Co2PtNiAl2 [P4mm, no. 99], (110)-oriented surface, 7.9 Å thick film; r2SCAN; mean nearest-neighbour distance: 2.438 Å; film thickness t from the outermost nuclear positions: 6.248 Å; shortest nearest-neighbor distance: 2.347 Å
Ni5SnAs2, slab cut parallel to the (001) plane, thickness: approx. 11 Å, indexing: ordered cell, substitution: Sb for outermost As; PBEsol; mean nearest-neighbour distance: 2.400 Å; geometric thickness (center to center of the outermost atoms): 10.72 Å; nearest-neighbor distance between a substituted site and the rest of the film: 2.577 Å